Simulation summary

At the vdW-DF3-opt1 level, orthorhombic Ti2Zn2Sn [Cmmm, #65] (using the Sc2Zn2Sn cell parameters) shows a DOS within ~0.2 eV of E_F of 0.792 states/eV per atom.
According to N12, cubic IrNiCuAl [F-43m, #216] (using the IrPtCuAl cell parameters) has a DOS within ~0.2 eV of E_F of 0.483 states/eV per atom, an average v_F of 4.381 10⁵ m/s and a maximum site-projected spin moment of 0.000 μB.
According to LAK, tetragonal Ta2WAl [P4/mmm, #123] has a DOS within ~0.2 eV of E_F of 0.487 states/eV per atom and an average v_F of 3.599 10⁵ m/s.
According to LDA (VWN), cubic CaAg2In [Fm-3m, #225] has a DOS within ~0.2 eV of E_F of 0.436 states/eV per atom.
According to HISS, LaSi2Al2 [I4/mmm] has a DOS within ~0.2 eV of E_F of 0.409 states/eV per atom.
At the r2SCAN-L level, MgPd2Sn [Fm-3m] shows a DOS within ~0.2 eV of E_F of 0.355 states/eV per atom and an average v_F of 9.685 10⁵ m/s.
According to N12, rhombohedral SrRhF6 [R-3, #148] has a DOS within ~0.2 eV of E_F of 0.962 states/eV per atom, a near-E_F spin polarization of -97.89 % and a maximum site-projected spin moment of 0.667 μB.
At the optB86b-vdW+SOC level, cubic Ba2ZrFeO6 [Fm-3m, #225] shows a DOS within ~0.2 eV of E_F of 0.452 states/eV per atom, a maximum site-projected spin moment of 1.686 μB and a largest single-atom μ_orb (magnitude) of 0.072 μB.
At the optB86b-vdW level, rhombohedral Ru2Pt3 [R-3m, #166] ((0001) in-plane biaxial strain of +2.4%, no out-of-plane cell relaxation) shows a DOS within ~0.2 eV of E_F of 1.177 states/eV per atom.
According to LAK, Ti3NbCN3 [Pmm2] has a DOS within ~0.2 eV of E_F of 0.377 states/eV per atom.
At the DFT-PBEsol level, beta-ZrSi [Cmcm] shows a DOS within ~0.2 eV of E_F of 0.282 states/eV per atom, an average v_F of 4.998 10⁵ m/s, an orientationally averaged unscreened plasma frequency of 3.634 eV and a bulk resistivity × MFP, directional mean of 23.04 10⁻¹⁶ Ω m².
At the DFT-HSE06 level, orthorhombic CuGaSn [Fmmm, #69] shows a DOS within ~0.2 eV of E_F of 0.327 states/eV per atom.
At the r2SCAN+SOC level, orthorhombic Sn4GePb3 [Pmm2, #25] shows a DOS within ~0.2 eV of E_F of 0.144 states/eV per atom.
At the DFT (LDA) level, rhombohedral Ga2TeSe [R-3m, #166] shows a DOS within ~0.2 eV of E_F of 0.402 states/eV per atom and an average v_F of 9.561 10⁵ m/s.
According to DFT-HSE06, TaVGa [Imma] has a DOS within ~0.2 eV of E_F of 0.486 states/eV per atom.
According to r2SCAN+SOC, orthorhombic MgTiCu4 [Cmmm, #65] (using the MgTiAu4 cell parameters) has a DOS within ~0.2 eV of E_F of 0.523 states/eV per atom.
At the SOGGA level, tetragonal Ba2CoAuN [P4/mmm, #123] (external pressure of 4.5 GPa) shows a DOS within ~0.2 eV of E_F of 0.419 states/eV per atom.
According to HSE12s, hexagonal Mg6InSn [P-6m2, #187] (remark: doubtful: the k-mesh, or the interpolation on it, may be too coarse) has a DOS within ~0.2 eV of E_F of 0.377 states/eV per atom.
At the optB86b-vdW level, orthorhombic Ti2Pb [Cmcm, #63] shows a DOS within ~0.2 eV of E_F of 1.250 states/eV per atom.
At the GFN1-xTB (tight binding) level, hexagonal Zr2S [P63/mmc, #194] (-0.75% strain applied along the [0001] axis) shows a DOS within ~0.2 eV of E_F of 3.856 states/eV per atom, an elastic strain energy of 0.110 meV atom⁻¹ and a uniaxial stress (+ tensile, − compressive) of -0.781 GPa.
According to DFT (LDA), hexagonal LaPt3Al2 [P6/mmm, #191] (+6.75% [0001]/[11-20] shear strain) has a DOS within ~0.2 eV of E_F of 0.332 states/eV per atom, an elastic strain energy of 18.01 meV atom⁻¹ and a τ_shear of 4.827 GPa.
According to mBEEF, BaZn2Ge2 [I4/mmm] has a DOS within ~0.2 eV of E_F of 0.202 states/eV per atom.
At the AM05 level, orthorhombic NbV5 [Cmmm, #65] shows a DOS within ~0.2 eV of E_F of 1.639 states/eV per atom.
According to DFT-PBEsol, full-Heusler MnCo2Si (+4.5% biaxial strain parallel to (110)) has a DOS within ~0.2 eV of E_F of 0.328 states/eV per atom, an average v_F of 4.835 10⁵ m/s, a near-E_F spin polarization of 95.30 %, a maximum site-projected spin moment of 2.979 μB, an elastic strain energy of 54.16 meV atom⁻¹ and a mean in-plane stress σ_∥ (positive = tensile) of 16.19 GPa. As measured, unstrained MnCo2Si (Heusler, Fm-3m) has an ordered moment of 3.57 μB (for Mn).
According to DFT-r2SCAN, trigonal LiSrZnF6 [P312, #149] (+1.5% biaxial strain parallel to (0001)) has a DOS within ~0.2 eV of E_F of 1.052 states/eV per atom, an elastic strain energy of 1.583 meV atom⁻¹ and a mean in-plane stress σ_∥ (positive = tensile) of 1.203 GPa.
According to DFT-PBEsol, tetragonal HgSnBi2 [I-42d, #122] has a DOS within ~0.2 eV of E_F of 0.176 states/eV per atom.
At the HISS level, In3AlAs3Bi [R3m] shows a DOS within ~0.2 eV of E_F of 0.024 states/eV per atom.
At the DFT-HSE06 level, tetragonal Mg2ZrRh4In [P4/mmm, #123] (remark: doubtful: the average over energy may be far from the value at the Fermi level itself, and can even change the other way) shows a DOS within ~0.2 eV of E_F of 0.165 states/eV per atom.
According to DFT-PBEsol, orthorhombic VWMoSi6 [Fmm2, #42] has a DOS within ~0.2 eV of E_F of 0.331 states/eV per atom, a modulus of rigidity (Hill average) of 168.7 GPa, a modulus of elasticity (Hill average) of 400.0 GPa, a Poisson's ratio from the Hill-averaged bulk and shear moduli of 0.185, a longitudinal wave velocity of the polycrystalline aggregate of 7.875 km/s and a v_t (polycrystal) of 4.894 km/s.
At the LAK level, Mg4Pt2SnGe [P-6m2] shows a DOS within ~0.2 eV of E_F of 0.178 states/eV per atom.
At the DFT-PBEsol level, rhombohedral WPd4 [R-3m, #166] shows a DOS within ~0.2 eV of E_F of 1.203 states/eV per atom.
According to DFT-PBEsol, rhombohedral Sc2BiSe [R-3m, #166] (using the In2BiSe cell parameters) has a DOS within ~0.2 eV of E_F of 0.638 states/eV per atom and an average v_F of 3.595 10⁵ m/s.